ZrSnSSe3 [#31] | rev-vdW-DF2 | theoretical band gap Eg 0.00 eV
Sn2SiGeS4Se4 [P1] | SCAN | theoretical band gap Eg 0.56 eV
IrAuSn4, (101)-oriented slab, roughly 11 Å in thickness, a {111} face of the cubic parent, outermost tin substituted with germanium | LDA | theoretical band gap Eg 0.00 eV
IrGeP [#31] | HISS | theoretical band gap Eg 0.73 eV